First-principles data

| compound | symmetry | functional | result |
|---|---|---|---|
| Ni2Be3B | P63/mmc | r2SCAN | volume 7.8 A^3/atom |
| trigonal Ti4CO4 | No. 147 | r2SCAN+rVV10 | total magnetic moment per atom 0.00 Bohr magnetons per atom |